{"compound": "BP (boron phosphide)", "space_group": "No. 216", "system": "Te on P's site at the coherent twin boundary on (111), rotational twin, defect charge q = +1", "method": "r2SCAN (VASP)", "net atomic charge of Te from Bader analysis, site nearest the fault plane [e]": 0.0, "distance from Te on the site closest to the fault plane to its nearest B neighbor [Å]": 2.180, "off-site shift Δr(Te) at the site closest to the fault [Å]": 0.01, "tellurium Bader net charge away from the fault (bulk-like site) [e]": 0.0, "minimum Te–B distance far from the fault plane [Å]": 2.176, "off-center displacement of Te far from the fault [Å]": 0.00}